When a-Si–H (66 at.% Si and 34 at.% H, 2.218 g/cc) is calculated with r2SCAN+rVV10 (remark: a learned potential made the glass), the elastic modulus is 92.537 GPa, the average bond distance is 2.318 Å, the per-atom formation energy is 0.233 eV/atom and the mean normal stress (positive in compression) is 5.857 GPa.
We ran r2SCAN+rVV10 on a-C–H (64 at.% C and 36 at.% H, 2.627 g/cc) (remark: a learned potential made the glass) and found that its elastic modulus is 455.142 GPa, its average coordination number Z is 3.766, its average bond distance is 1.499 Å, its per-atom formation energy is 0.317 eV/atom and its mean normal stress (positive in compression) is 29.931 GPa.